Calculated properties

When a free-standing (100) film of 6 cation layers cut from antipolar orthorhombic (Pbca) HfO2 (indexed on a 10.0 × 5.2 × 5.0 Å cell, with 2 H2O taken up on each face per 26 Å² cell) is calculated with one-shot HSE06 on r2SCAN+rVV10 orbitals and geometries (remark: this method missed its lab check; sensitive to the arrangement of H; the k-mesh can miss a band edge), the ionization energy (IE) from the bulk VBM to the mean vacuum level of the two faces is 8.14 eV.

When a free-standing (100) film of 6 cation layers cut from antipolar orthorhombic (Pbca) ZrO2 (indexed on a 10.1 × 5.3 × 5.1 Å cell, at +1.5% biaxial strain, bare) is calculated with HSE06 on r2SCAN+rVV10 geometries (remark: not checked against measurements; the k-mesh can miss a band edge), the ionization energy averaged over both surfaces is 8.12 eV, the depth of the conduction band minimum below the vacuum level, averaged over both faces is 3.11 eV and the calculated energy gap (counting any surface states) is 5.01 eV.

We ran r2SCAN+rVV10 on a slab model of the orthorhombic Pbcn Hf0.5Zr0.5O2 (011) surface (free-standing, 5 cation layers) (indexed on a 4.9 × 5.7 × 5.2 Å cell, Hf and Zr in alternate planes, bare) (remark: not checked against measurements; it may have no barrier to the lower form; only metastable; the k-mesh can miss a band edge) and found that its ionization potential (IP) at the face with the higher vacuum level is 6.74 eV, its IP (surface with the lower vacuum level) is 6.45 eV, its electron affinity of the surface with the higher vacuum level is 2.34 eV, its EA (lower-vacuum-level face) is 2.05 eV and its calculated energy gap (counting any surface states) is 4.40 eV.